crystal & space group & case & functional & remark & result & lab value \\
\hline
HfSi2O6 & C2 & - & GGA-PBE & - & hole effective mass (harmonic mean over directions) 3.745 m_e & - \\
open-framework Si (Si24) & - & -3.6% strain applied along the [010] axis & vdW-DF-C09 & doubtful: the gap is so narrow that the bands may be inverted & hole effective mass (harmonic mean over directions) 0.293 m_e & unstrained Si (Fd-3m): hole mass 0.49 m_e (300 K) \\
rhombohedral InGaCdO$_4$ & R3m & - & r2SCAN+SOC & doubtful & hole effective mass (harmonic mean over directions) 1.618 m_e & - \\
monoclinic ordered ZnGe$_{0.5}$Si$_{0.5}$N$_2$ & Pc & +3% (010) biaxial strain & GGA-PBEsol & - & hole effective mass (harmonic mean over directions) 0.643 m_e; mean in-plane stress σ$_∥$ (positive = tensile) 11.02 GPa & - \\
rhombohedral ordered PbS$_{0.25}$Se$_{0.25}$Te$_{0.5}$ & R3m & - & GGA-PBEsol & - & hole effective mass (harmonic mean over directions) 0.581 m_e & - \\
rhombohedral SrAl$_2$SnO$_6$ & R32 & - & SCAN & doubtful & hole effective mass (harmonic mean over directions) 2.298 m_e & - \\
trigonal ordered AgCl$_{0.5}$I$_{0.5}$ & P3m1 & - & GFN1-xTB (tight binding) & - & hole effective mass (harmonic mean over directions) 0.925 m_e; polycrystalline shear modulus in the Voigt-Reuss-Hill approximation 6.99 GPa; VRH Young's modulus 19.77 GPa; C$_{11}$ 50.11 GPa; C$_{12}$ 34.17 GPa & - \\
monoclinic HfO$_2$ & - & -1.2% (001) biaxial strain & GGA-PBEsol & doubtful & hole effective mass (harmonic mean over directions) 2.886 m_e; strain energy E$_s$ 4.709 meV/atom & - \\
orthorhombic ordered Ca$_{0.5}$Ba$_{0.5}$HfO$_3$ & Amm2 & - & GGA-PBEsol & doubtful & hole effective mass (harmonic mean over directions) 1.945 m_e & - \\
α-PbO2-type TiO$_2$ & - & - & GFN1-xTB (tight binding) & - & hole effective mass (harmonic mean over directions) 1.049 m_e & TiO2 (anatase, I41/amd): hole mass 0.8 m_e \\
h-BN & - & +1.5% (0001) biaxial strain & SCAN & doubtful & hole effective mass (harmonic mean over directions) 0.984 m_e & - \\
trigonal Zn$_6$SSe$_4$Te & P3m1 & - & GGA-PBEsol & - & hole effective mass (harmonic mean over directions) 0.251 m_e & - \\
c-ZrO$_2$ & - & - & r2SCAN meta-GGA & - & hole effective mass (harmonic mean over directions) 0.709 m_e & - \\
In3Ga2AlN6 & Cm & - & GGA-PBEsol & - & hole effective mass (harmonic mean over directions) 0.280 m_e & - \\
tetragonal TiSi$_3$O$_8$ & P$\bar{4}$m2 & - & GGA-PBEsol & doubtful & hole effective mass (harmonic mean over directions) 1.545 m_e & - \\
trigonal LuCu$_2$InO$_4$ & P$\bar{3}$m1 & - & GGA-PBE & doubtful & hole effective mass (harmonic mean over directions) 3.672 m_e & - \\
trigonal ordered Cd$_{0.5}$Zn$_{0.5}$Te & P3m1 & -1% strain applied along the [11$\bar{2}$0] axis & GGA-PBE & - & hole effective mass (harmonic mean over directions) 0.175 m_e; strain energy E$_s$ 0.530 meV/atom; uniaxial stress (tension positive) -0.446 GPa & - \\
tetragonal Li$_5$AgO$_2$S & P4/mmm & +1.5% strain applied along the [100] axis & GGA-PBEsol & - & hole effective mass (harmonic mean over directions) 1.116 m_e; strain energy E$_s$ 0.608 meV/atom; uniaxial stress (tension positive) 1.280 GPa & - \\
CsInCl2 & Cmcm & - & GGA-PBEsol & - & hole effective mass (harmonic mean over directions) 0.578 m_e & - \\
monoclinic ordered Sc$_{0.75}$In$_{0.25}$N & C2/m & -2% (001) biaxial strain & GGA-PBE & - & hole effective mass (harmonic mean over directions) 0.613 m_e; strain energy E$_s$ 12.57 meV/atom; mean in-plane stress σ$_∥$ (positive = tensile) -8.611 GPa & - \\
GeBi$_2$Te$_4$ & - & two-dimensional structure, uniaxial ε = -1% along the shortest lattice translation & GGA-PBEsol & doubtful & hole effective mass (harmonic mean over directions) 0.382 m_e & - \\
rhombohedral ordered InGa$_{0.5}$Al$_{0.5}$O$_3$ & R3 & - & GGA-PBEsol & doubtful & hole effective mass (harmonic mean over directions) 1.874 m_e & - \\
α-Sr$_3$P$_2$O$_8$ & R$\bar{3}$m & - & GGA-PBE & - & hole effective mass (harmonic mean over directions) 1.943 m_e & - \\
kesterite-type MgCu$_2$SnS$_4$ & - & +0.75% strain applied along the [001] axis & GGA-PBEsol & - & hole effective mass (harmonic mean over directions) 0.250 m_e; strain energy E$_s$ 0.135 meV/atom; uniaxial stress (tension positive) 0.332 GPa & - \\